Simulation summary

Compound & Symmetry & Functional & Strongest Raman line [cm-1] & Strongest Raman line percent of area & Strongest Raman line efficiency [×10⁻⁹ per cm per sr] & Total Raman efficiency [×10⁻⁹ per cm per sr] & Mean electronic permittivity & expt. \\
\hline
Ba3(BO3)As & P63/mmc, no. 194 & r²SCAN & 128 & 79 & 360 & 450 & 4.82 & - \\
K2HgO2 & I4/mmm, no. 139 & r²SCAN & 621 & 62 & 230 & 370 & 2.98 & - \\
WSe2 & P-6m2 & r²SCAN+rVV10 and r²SCAN & 254 & 67 & 2000 & 2900 & 11.15 & - \\
γ-silver iodide & - & r²SCAN+rVV10 and r²SCAN & 104 & 100 & 1300 & 1300 & 4.71 & electronic permittivity = 4.9 (zincblende) \\
Ca2SnO4 (calcium orthostannate) & Pbam, no. 55 & r²SCAN & 599 & 62 & 150 & 240 & 3.66 & - \\
Sn4TeS3 & Pm, no. 6 & r²SCAN+rVV10 and r²SCAN & 128 & 29 & 91000 & 320000 & 15.24 & - \\
C6H4Cu2N2S2 & Ama2 & r²SCAN+rVV10 and r²SCAN & 2137 & 20 & 1100 & 5600 & 4.42 & - \\
ZrSnS3 & Pnma & r²SCAN+rVV10 and r²SCAN & 330 & 22 & 5500 & 25000 & 8.49 & - \\
TlBe2(BO3)F2 & R32, no. 155 & r²SCAN & 109 & 25 & 7.7 & 31 & 2.67 & - \\
Be2GeSiAs4 & I-4, no. 82 & r²SCAN & 517 & 24 & 3900 & 17000 & 10.39 & - \\
zinc-blende ZnS & - & r²SCAN & 273 & 100 & 30 & 30 & 5.43 & electronic permittivity = 5.07 (zincblende) \\
orthorhombic silicon phosphide & Cmc21, no. 36 & r²SCAN+rVV10 and r²SCAN & 262 & 44 & 3800 & 8600 & 8.45 & - \\